Simulation summary

Formula; Case; Functional; Remark; Thermochemical threshold E_th(0 K) [eV]
gas-phase dissociative electron attachment e⁻ + Ru(Me-amd)2 → Ru(Me-amd)⁻ + Me-amd; Me-amd: N,N'-dimethylacetamidinato; B2GP-PLYP-D3(BJ)//ωB97X-D3(BJ); not checked against measurements; 4.16
gas-phase dissociative ionization e⁻ + BMe3(AsH3) → BMe2(AsH3) + CH3⁺ + 2 e⁻; -; ωB97M-V//ωB97X-D3(BJ); not checked against measurements; 13.85
gas-phase ion-pair formation e⁻ + InMe3 → InMe2⁺ + CH3⁻ + e⁻; -; r²SCAN-D4//ωB97X-D3(BJ); not checked against measurements; 8.44
gas-phase electron-impact dissociative ionization e + SnF2(NH2) → SnF2⁺ + NH2 + 2e; -; PBE0-D3(BJ)//ωB97X-D3(BJ); not checked against measurements; 12.03
the gas-phase dissociative electron attachment e⁻ + ZnEt(SH) → Zn(SH)⁻ + C2H5; -; CCSD(T)//ωB97X-D3(BJ); not checked against measurements; 1.23
gas-phase dissociative ionization e⁻ + GaMe(OMe)2 → GaMe(OMe)⁺ + OCH3 + 2 e⁻; -; r²SCAN-D4//ωB97X-D3(BJ); not checked against measurements; 10.29
gas-phase NCO⁺ formation via e⁻ + Hf(NCO)2 → Hf(NCO) + NCO⁺ + 2e⁻; -; ωB97M-V//ωB97X-D3(BJ); not checked against measurements; 17.00
the gas-phase ion-pair formation e⁻ + MoCl2Br3 → MoClBr3⁺ + Cl⁻ + e⁻; -; r²SCAN-D4//ωB97X-D3(BJ); not checked against measurements; 6.75
RuClBr⁻ + Br dissociation channel of electron attachment to an isolated RuClBr2 molecule; -; CCSD(T)//ωB97X-D3(BJ); not checked against measurements; -0.81
the gas-phase dissociative ionization e⁻ + SiFCl3 → SiFCl2 + Cl⁺ + 2 e⁻; -; PBE0-D3(BJ)//ωB97X-D3(BJ); not checked against measurements; 17.66
gas-phase dissociative electron attachment e⁻ + Nb(NtBu)(NEt2) → Nb(NtBu)⁻ + NEt2; -; PBE0-D3(BJ)//ωB97X-D3(BJ); "not checked against measurements; a ground state's spin is unsure"; 2.45
electron-induced breakup of a free La(OH) molecule into atomic lanthanum, the OH⁺ cation and 2 outgoing electrons; -; B2GP-PLYP-D3(BJ)//ωB97X-D3(BJ); "not checked against measurements; spin-contaminated; an atom's spin-orbit lowering may be too small"; 18.33